Calculated properties

formula; system; theory; remark; EB(Al 2p3/2) − EB(substrate Al 2p3/2) [eV]; ΔBE_initial(Al 2p3/2) vs. substrate peak [eV]; core-hole screening contribution to the Al 2p3/2 BE shift relative to the substrate signal [eV]
a-Al2O3 (7.2 OH/nm²); "surface Al atom (bonded to 5 O, and to O of the adsorbate; 1.9 Å below the adsorbate-free surface's top heavy atom) beside intact adsorbed acetic acid, areal coverage of 0.90 per square nanometer"; r2SCAN ΔSCF on r2SCAN+rVV10 geometries; "one small patch, and a learned potential made the glass; the surface is metastable, as it has a lower form"; 0.70; 0.53; 0.17